BaCa3Zn2 (space group No. 99) by PBEsol => elastic constant C44 14.94 GPa, Poisson's ratio (Hill average) 0.229, longitudinal speed of sound in a polycrystal 3.588 km/s, transverse speed of sound in a polycrystal 2.127 km/s, elastic Debye temperature 222.5 K
Sr3SSe2 (space group No. 164), uniaxial strain ∥ [1-100]: -0.5% by r²SCAN => energy relative to the unstrained cell 0.161 meV/atom, uniaxial stress, positive in tension -0.347 GPa